Computed values

(101) surface of α-cristobalite SiO2 with 4.9 fluorine atoms per square nanometer, etch step (*O)2SiF2 + CF3(g) → (*O)SiF2(CF3) + *O• (CF3• breaking the Si-O back bond, from the Si side; once the site has reacted with 1 HF), 1.63 nm² cell by r2SCAN+rVV10 → ZPE correction to E_a (adsorbed state → TS) -0.05 eV, ZPE correction to the transition-state energy relative to the separated reactants -0.04 eV, zero-point contribution to the adsorption energy of the reactant 0.01 eV, ΔZPE of reaction, from isolated reactants to product -0.01 eV